Calculated properties

SnPBr (P3m1) by rVV10 => volume per atom 27.6 Å3/atom
copper scandium oxide (P4/mmm) by PBE+D3(BJ) => mass density 5.601 g cm⁻³, average nearest-neighbor distance 2.036 angstrom, unit cell dimension a 3.841 angstrom, cell length c 2.824 angstrom, Sc-site bond length averaged over the 4 nearest neighbours 2.384 angstrom
Ag3Pt (Cmmm), at the lattice parameters of CoAg3 by r2SCAN meta-GGA => average DOS within approximately ±0.2 eV of the Fermi level 0.298 states/eV per atom, Fermi velocity averaged over the Fermi surface 10.38 10⁵ m/s
α-PbO2-type titanium dioxide, biaxial ε∥ = +1.2%, (010) plane by GFN1-xTB (tight binding) => strain energy per atom 2.290 meV/atom, direction-averaged in-plane stress σip (positive for tension) 3.284 GPa
molybdenum ditelluride, 2D sheet by DFT-LDA => EA 3.88 eV
Sr2OI2 (Cmmm), at the lattice parameters of Ba2OI2 by GGA-PBE => average nearest-neighbor distance 3.053 angstrom, Sr-site bond length averaged over the 2 nearest neighbours 2.577 angstrom
GaInYAs3 (C2/m) by GGA-PBE => volume per atom 23.4 Å3/atom
NiAgSiO4 (P212121) by r2SCAN meta-GGA => net magnetic moment μ 0.00 μB per atom
MoW3Se8 (P-6m2), at the lattice parameters of W3MoS8 by rev-vdW-DF2 => electron band mass 0.35 m₀
ZrSi4C4Sn (Imm2) by MACE-MPA-0 (machine-learned potential) (remark: without LO-TO splitting) => highest optical phonon frequency at Γ 752 cm⁻¹
TiNb2O6 (P-3m1) by GGA-PBEsol (remark: doubtful) => highest spin magnetic moment among all atomic sites 0.490 μB
CuMg3Cl8, 2D sheet, biaxially strained in plane by +0.8% by SevenNet-l3i5 (machine-learned potential) => strain energy per atom 0.671 meV/atom, mean normal membrane stress (tension positive) 0.346 N/m